Computed values

[r²SCAN] amorphous In-Zn mixed oxide with a molar In-to-Zn ratio of 1:2, In atom (bonded to 6 O at 2.12 to 2.26 Å), defect-free, quenched sample 4 (remark: such values missed their lab check, which had only other elements; a learned potential made the glass): ¹¹⁵In quadrupolar coupling constant C_Q = -171 MHz, electric field gradient asymmetry parameter = 0.84
[HSE06 on r²SCAN geometries] a-In–Ga–Zn–O with cation ratio In:Ga:Zn = 5:1:6, In atom (bonded to 6 O and 1 H; to 6 O without the defect; 2.08 Å from the defect) at interstitial H (charge -1; as H on metal; nearest metals In at 1.9 Å, In at 2.1 Å, Zn at 2.7 Å, Zn at 2.9 Å and In at 3.1 Å) (remark: such values missed their lab check, which had only other elements; a learned potential made the glass; usually not the lowest form at this charge): ¹¹⁵In quadrupolar coupling constant C_Q = 281 MHz
[LAK on r²SCAN geometries] amorphous In-Zn mixed oxide with a molar In-to-Zn ratio of 2:1, In atom (bonded to 6 O; to 5 O without the defect; 2.61 Å from the defect) at interstitial H (charge -1; as a hydroxyl; nearest metals In at 2.6 Å, In at 2.8 Å, In at 2.8 Å, In at 2.8 Å and In at 3.2 Å) (remark: such values missed their lab check, which had only other elements; a learned potential made the glass; it may ionize in a larger cell; metals trap two of the electrons, and in HSE06 such forms are almost never as stable as charge +1; includes a lasting rearrangement of the glass): ¹¹⁵In quadrupolar coupling constant C_Q = 257 MHz
[r²SCAN] amorphous In-Ga-Zn oxide (In:Ga:Zn = 10:1:1), In atom (bonded to 5 O; 3.50 Å from the defect) at an O vacancy with one H 2.5 Å away (charge -1; as H on metal; the missing O was bonded to 2 In and 1 Ga; the metals nearest to the vacant site are In at 1.4 Å, Ga at 1.6 Å, In at 2.2 Å, In at 3.2 Å and In at 3.5 Å) (remark: such values missed their lab check, which had only other elements; a learned potential made the glass; metals trap two of the electrons, and in HSE06 such forms are almost never as stable as charge +1): ¹¹⁵In quadrupolar coupling constant C_Q = -214 MHz, electric field gradient asymmetry parameter = 0.64
[HSE06 on r²SCAN geometries] amorphous In-Ga oxide (In:Ga = 3:1), In atom (bonded to 5 O; 2.03 Å from the defect) at an O vacancy (charge +2; the missing O was bonded to 3 In and 1 Ga; nearest metals In at 2.0 Å, In at 2.0 Å, Ga at 2.2 Å, In at 2.6 Å and Ga at 3.7 Å) (remark: such values missed their lab check, which had only other elements; a learned potential made the glass): ¹¹⁵In quadrupolar coupling constant C_Q = -184 MHz
[HSE06 on r²SCAN geometries] amorphous In-Ga mixed oxide with a molar In-to-Ga ratio of 2:1, In atom (bonded to 6 O; 3.41 Å from the defect) at interstitial H (charge -1; as H on metal; nearest metals In at 1.8 Å, In at 2.0 Å, In at 3.0 Å, In at 3.4 Å and Ga at 3.5 Å) (remark: such values missed their lab check, which had only other elements; a learned potential made the glass; usually not the lowest form at this charge; includes a lasting rearrangement of the glass): ¹¹⁵In quadrupolar coupling constant C_Q = -174 MHz
[r²SCAN] a-In–Ga–Zn–O with cation ratio In:Ga:Zn = 2:1:3, In atom (bonded to 6 O at 2.07 to 2.34 Å), defect-free, quenched sample 7 (remark: such values missed their lab check, which had only other elements; a learned potential made the glass; the sign means little, as η is near 1): ¹¹⁵In quadrupolar coupling constant C_Q = 208 MHz, electric field gradient asymmetry parameter = 0.97
[HSE06 on r²SCAN geometries] amorphous In-Zn mixed oxide with a molar In-to-Zn ratio of 5:1, In atom (bonded to 5 O at 2.07 to 2.30 Å), defect-free, quenched sample 7 (remark: such values missed their lab check, which had only other elements; a learned potential made the glass): ¹¹⁵In quadrupolar coupling constant C_Q = -287 MHz
[LAK on r²SCAN geometries] amorphous In-Ga-Zn oxide (In:Ga:Zn = 4:1:1), In atom (bonded to 5 O; 3.50 Å from the defect) at an O vacancy with one H 3.6 Å away (charge -1; as H on metal; the missing O was bonded to 2 In, 1 Ga and 1 Zn; the metals nearest to the vacant site are Zn at 1.8 Å, In at 1.8 Å, Zn at 2.5 Å, In at 2.7 Å and In at 3.5 Å) (remark: such values missed their lab check, which had only other elements; a learned potential made the glass; it may ionize in a larger cell; metals trap two of the electrons, and in HSE06 such forms are almost never as stable as charge +1): ¹¹⁵In quadrupolar coupling constant C_Q = -238 MHz
[LAK on r²SCAN geometries] amorphous In2O3, In atom (bonded to 5 O; to 6 O without the defect; 2.66 Å from the defect) at an O vacancy holding one H (charge +1; as H on metal; the missing O was bonded to 4 In; nearest metals In at 1.9 Å, In at 2.2 Å, In at 2.2 Å, In at 2.7 Å and In at 3.4 Å) (remark: such values missed their lab check, which had only other elements; a learned potential made the glass): ¹¹⁵In quadrupolar coupling constant C_Q = 158 MHz
[HSE06 on r²SCAN geometries] a-In–Ga–Zn–O with cation ratio In:Ga:Zn = 3:1:1, In atom (bonded to 5 O; 3.70 Å from the defect) at an O vacancy holding one H (charge +1; as H on metal; the missing O was bonded to 2 In and 2 Zn; nearest metals Zn at 1.9 Å, Zn at 1.9 Å, In at 2.1 Å, In at 2.5 Å and Zn at 3.7 Å) (remark: such values missed their lab check, which had only other elements; a learned potential made the glass): ¹¹⁵In quadrupolar coupling constant C_Q = 138 MHz
[HSE06 on r²SCAN geometries] a-In–Ga–Zn–O with cation ratio In:Ga:Zn = 1:2:1, In atom (bonded to 6 O; 3.67 Å from the defect) at interstitial H (charge +1; as a hydroxyl; nearest metals Zn at 2.2 Å, Zn at 2.6 Å, Ga at 2.7 Å, Ga at 2.8 Å and In at 2.9 Å) (remark: such values missed their lab check, which had only other elements; a learned potential made the glass): ¹¹⁵In quadrupolar coupling constant C_Q = 188 MHz